First-principles data

transfer of SiH from adsorbed cyclo[C(CH₂CH₃)(SiH)CHCHCHCH] to the Si-terminated (111) face of CoSi₂ to leave an adsorbed EtCp ligand by r²SCAN+rVV10//rev-vdW-DF2 (remark: not checked against measurements) → reaction energy (each species adsorbed separately) -0.62 eV
amorphous HfO2 with 6.7 OH per nm², reaction OH* + tBuCOOH → O2CtBu* + H2O (tBuCOOH = pivalic acid), 1.19 nm² cell, gas at 10 Pa by transition-state theory on rev-vdW-DF2//r²SCAN+rVV10 (remark: not checked against measurements; an upper limit; one patch of a glass that a learned potential made; other bonds change too; with estimated vibrations) → Arrhenius activation energy of desorption of the gaseous product (250 °C) 0.98 eV, log10 of the rate constant of desorption of the gaseous product in s⁻¹ (250 °C) 6.6
amorphous Ga-Zn mixed oxide with a molar Ga-to-Zn ratio of 2:1, O vacancy holding one H (charge 0; as H on metal; the missing O was bonded to 3 Ga; nearest metals Ga at 1.7 Å, Ga at 1.9 Å, Ga at 2.2 Å, Zn at 3.1 Å and Ga at 3.1 Å) by LAK on r²SCAN geometries (remark: not checked against measurements; a learned potential made the glass; this form is never the stable one in HSE06) → standard deviation of the whole ESR pattern from In, Ga and H hyperfine splittings 104.9 mT, standard deviation of the whole ESR pattern from In, Ga and H hyperfine splittings (without the nucleus that adds most) 17.0 mT, participation ratio of the spin (as a share of a cell of about 170 atoms) 0.037
gaseous Al2(C4H7O3)2(Me)4 in the saturated vapor over solid Al2(C4H7O3)2(Me)4 (C4H7O3 has SMILES COC(=O)C(C)[O-]), molecular crystal, space group P21/c, 2 formula units per primitive cell, hypothetical packing copied from the Ga analogue by PBE0-D4//rev-vdW-DF2 (remark: the same calculation in rev-vdW-DF2 missed its lab check on differences between like compounds; melting and decomposition are ignored; this method overstates metal-organics' vapor pressures, on average over tenfold) → mole fraction (at the temperature where the vapor pressure is 1 Torr) 1
adlayer of SiCl on Si-terminated PtSi(011) (axes b < a < c), 1.58 nm² cell by r²SCAN+rVV10//rev-vdW-DF2 (remark: not checked against measurements) → mean formation energy per adsorbate (0.6 per nm², against SiH4(g), HCl(g) and H2(g)) -1.21 eV, mean formation energy per adsorbate (2.5 per nm², against SiH4(g), HCl(g) and H2(g)) -1.40 eV, mean formation energy per adsorbate (3.8 per nm², against SiH4(g), HCl(g) and H2(g)) -1.36 eV, mean formation energy per adsorbate (6.3 per nm², against SiH4(g), HCl(g) and H2(g)) -1.34 eV, mean formation energy per adsorbate (8.2 per nm², against SiH4(g), HCl(g) and H2(g)) -1.26 eV, mean formation energy per adsorbate (8.9 per nm², against SiH4(g), HCl(g) and H2(g)) -1.19 eV
Ir(111)-(2×2) with 0.25 ML of O in fcc sites, C atom (in CH3; bonded to 3 H, and to Ir of the surface; one of 2 alike) of reacted InMe3 (split into CH3In (on Ir) and 2 × CH3 (on Ir)), coverage 0.98 per nm² by r²SCAN+rVV10 (remark: other products may be lower) → bond length C-H 1.09 Å, bond length C-Ir (to the surface) 2.11 Å, height above the adsorbate-free surface's top heavy atom 1.0 Å
amorphous SiO₂ layer between (110)-oriented tungsten electrodes with an additional 1.8 oxygen atoms per square nanometre, O atom (bonded to 2 Si at 1.62 to 1.63 Å with an angle of 133°; 3.2 Å into the amorphous SiO2 from the electrode's outer plane) in a stack by r²SCAN ΔSCF (remark: atoms' shifts narrowly missed their lab check; one small model of the interface; the stack has a lower, rebuilt form; the shift's zero is unsure by a few tenths of an eV) → core-level O 1s binding-energy shift (relative to the mean line 3 to 5.5 Å from the metal in the amorphous SiO2) -0.29 eV
the gas-phase abstraction Ir(EtCp)(chd) + OH → Ir(cyclo[C(CH2CH2)CHCHCHCH])(chd) + H2O, chd: 1,3-cyclohexadiene by ωB97X-D3(BJ) → C-H distance (reacting bond in the first reactant) 1.10 Å, C-H Mayer bond order (reacting bond in the first reactant) 0.97, Hirshfeld charge on the Ir in the first reactant 0.15 e, Hirshfeld charge on the C at the reaction site in the first reactant -0.12 e
Ru(0001) with adsorbed RuCl3 by detailed balance with unit sticking on RPBE//rev-vdW-DF2 (remark: the same calculation in rev-vdW-DF2 missed its lab check on binding energies; some starts fell apart, so it may be short-lived) → log10 of the desorption rate constant in s⁻¹ (200 °C) -16.3, log10 of the desorption rate constant in s⁻¹ (300 °C) -10.4, log10 of the desorption rate constant in s⁻¹ (400 °C) -6.3
InGaZnO₄ (amorphous, low density, 4.75 g/cm³), Ga atom (bonded to 4 O; 2.81 Å from the defect) at interstitial H (charge -1; as H on metal; nearest metals Ga at 1.6 Å, Ga at 2.0 Å, Ga at 2.8 Å, Zn at 3.3 Å and In at 3.4 Å) by DFT (r2SCAN) (remark: not checked against measurements; a learned potential made the glass; usually not the lowest form at this charge; without the cell's charged background, about 0.2 eV higher per unit of positive charge; with the core hole its sign may differ) → initial-state Ga 1s binding-energy shift (relative to its element's mean in the defect-free film) 0.09 eV, initial-state Ga 1s binding-energy shift (relative to the same atom without the defect) -0.02 eV
AlN, complex formed by a Be-on-Al substitution and a missing Al atom, net spin 1 μB at charge -1 and 0 μB at charge -2 by DD-r²SCAN (remark: the spin is unsure; may be a broken-symmetry spin state; the pair isn't bound at some charges; such values missed their lab check) → emission width at 0 K (electron capture at charge -1) 0.56 eV, emission width at 0 K (hole capture at charge -2) 0.50 eV
the transition state of the gas-phase oxidative addition RhCp + H2O → RhHCp(OH), singlet path by ωB97X-D3(BJ) → O-H distance (breaking bond) 1.34 Å, O-H Mayer bond order (breaking bond) 0.37, Rh-O distance (forming bond) 2.06 Å, Rh-O Mayer bond order (forming bond) 0.49, Rh-H distance (forming bond) 1.60 Å, Rh-H Mayer bond order (forming bond) 0.60
SnF₄ (001), ligand transfer F* + BCl3 → Cl* + BFCl2, which hands Cl to a top Sn atom (originally bonded to 6 F), 1.65 nm² cell by HSE06-D3(BJ)//r²SCAN+rVV10 (remark: not checked against measurements) → adsorption energy before reaction (negative if bound) -0.27 eV, reaction energy (from the separated reactants to the separated products) -0.97 eV, reaction energy (from the separated reactants to the adsorbed products, before desorption) -1.24 eV, desorption energy of the gaseous product 0.27 eV
hydroxyl-terminated α-Al₂O₃(0001), 15.3 bridging OH per nm², reaction O-H* + AlMe3 → O-AlMe2* + CH4 (first ligand exchange), 1.37 nm² cell by r²SCAN+rVV10 (remark: this method missed its lab check on barriers) → activation barrier (from the adsorbed state) 0.84 eV, transition-state energy (relative to the separated reactants) -0.88 eV, reverse barrier (from the adsorbed products) 1.89 eV
gas-phase dissociative ionization e⁻ + ZrCl(OMe)3 → Zr(OMe)3⁺ + Cl + 2 e⁻ by PBE0-D3(BJ)//ωB97X-D3(BJ) (remark: not checked against measurements) → thermochemical threshold energy at 0 K 11.00 eV
3-atom Rh cluster on bare NiSi(010), in the setting Pnma, whose b is the shortest axis, lowest form found, including any reaction with the surface by RPBE (remark: the same calculation in r2SCAN+rVV10 missed its lab check; may include a change of the surface itself; it reacts with the surface, and a lower structure may well be missing; the thin slab distorts; the surface is metastable, as it has a lower form) → binding energy per atom against isolated adatoms (positive if bound) 0.02 eV, energy per atom relative to the bulk metal -1.06 eV, binding energy per atom against free atoms (positive if bound) 6.05 eV
β-Si₃N₄(0001) surface terminated with 6.0 OH nm⁻² and 6.0 NH nm⁻², reaction OH* + BuSH → SBu* + H2O (BuSH = butanethiol), 1.50 nm² cell, gas at 10 Pa by transition-state theory on r²SCAN+rVV10 (remark: this method missed its lab check on sticking probabilities; the slab has a lower form) → Arrhenius activation energy of the reaction from the adsorbed state (250 °C) 2.38 eV, log10 of the prefactor of the reaction from the adsorbed state in s⁻¹ (250 °C) 11.1, log10 of the rate constant of the reaction from the adsorbed state in s⁻¹ (250 °C) -11.8, log10 of the reverse rate constant in s⁻¹ (250 °C) -2.0, log10 of the reaction probability per collision (250 °C) -24.0
LaOs₂Si₂ (No. 139) by r²SCAN + SOC (remark: not checked against measurements) → ballistic conductance per area (across the (001) plane) 0.603 ×10¹⁵ S/m², ballistic conductance per area (across the (100) plane) 0.381 ×10¹⁵ S/m², ballistic conductance per area (across the (110) plane) 0.387 ×10¹⁵ S/m², ballistic conductance per area (across the (101) plane) 0.424 ×10¹⁵ S/m², ballistic conductance per area (across the (111) plane) 0.390 ×10¹⁵ S/m², ballistic conductance per area (mean over all planes) 0.461 ×10¹⁵ S/m²
t-phase ZrO₂ (P42/nmc) with 3.12% Be (cation-site basis) and 1.56% compensating O vacancies (O-site basis), clamped to the polar phase's (111) plane at -2% biaxial strain, in its own lowest orientation, one quasi-random Zr31BeO63 cell by r²SCAN+rVV10 → mean Born effective charge of Be 2.05 e, mean Born effective charge of Zr 5.38 e, mean Born effective charge of O -2.68 e
3C-SiC (No. 216), interstitial Mg atom, charge +2, no free-carrier scattering, 1e20 defects/cm³ by HSE06 (partly with r²SCAN force constants) + T-matrix and Boltzmann transport (remark: the same calculation in r2SCAN missed its lab check on dopants that give free carriers; the defect's scattering is probably a little low; may not be converged in the phonon mesh) → lattice thermal conductivity at 200 K 460 W/(m K), lattice thermal conductivity at 400 K 217 W/(m K), lattice thermal conductivity at 600 K 148 W/(m K)
an adlayer of atomic H on Si-terminated TaSi2(10-12), 1.53 nm² cell by optB88-vdW//rev-vdW-DF2 (remark: not checked against measurements; the surface itself rearranges) → mean formation energy per adsorbate (15.7 per nm², against H2(g)) -0.17 eV, mean formation energy per adsorbate (17.7 per nm², against H2(g)) -0.15 eV, mean formation energy per adsorbate (21.6 per nm², against H2(g)) -0.09 eV
an isolated pair of neutral La and Ir atoms, lowest electronic state found, relative to the separate atoms by scalar-relativistic LDA (remark: not checked against measurements) → interaction energy (0.9 Å apart) 513.6 eV, interaction energy (1 Å apart) 312.1 eV
initially bare TiN(100) after replacing 5.6 N per nm² with O, removal of one surface atom as NO(g), 0.71 nm² cell by r²SCAN+rVV10 (remark: not checked against measurements; an upper bound; r2SCAN+rVV10's magnetism here may be an artefact) → removal energy (at the easiest site found, with any ligands taken from the surface) 11.03 eV
an antiparallel bilayer of HfS2 in AbC AcB stacking, at +2% biaxial strain, sites lettered from the bottom, anions in capitals by rev-vdW-DF2 with spin-orbit coupling (remark: not checked against measurements) → valence band maximum relative to the vacuum above (at Γ) -6.540 eV, share of the valence band maximum on layer 1 from the bottom 62 %, share of the valence band maximum on layer 2 from the bottom 38 %, conduction band minimum relative to the vacuum above (at M) -5.273 eV, share of the conduction band minimum on layer 1 from the bottom 32 %, share of the conduction band minimum on layer 2 from the bottom 68 %